First-principles data

α-Al2O3 (R-3c), Nb on Al's site, charge +1, spin 1/2, about C1 symmetry, nucleus: Al with 6 O at 1.85 to 1.98 Å, 3.59 Å from the atom with the most spin; HSE06 (remark: the isotropic part lacks core polarization); smallest-magnitude principal component of A(²⁷Al) 11.3 MHz; aluminum-27 A-tensor principal value ranked second by magnitude 11.4 MHz; largest-magnitude principal component of A(²⁷Al) 14.4 MHz
w-aluminum nitride, complex of an Y dopant on an Al site and a Zr dopant on an Al site, charge -1, spin 1, about Cs symmetry, nucleus: Al with 4 N at 1.86 to 1.94 Å, 3.31 Å from the atom with the most spin; HSE06 (remark: sensitive to the k-mesh; the isotropic part lacks core polarization); smallest-magnitude principal component of A(²⁷Al) 4.18 MHz; aluminum-27 A-tensor principal value ranked second by magnitude 4.50 MHz; largest-magnitude principal component of A(²⁷Al) 5.30 MHz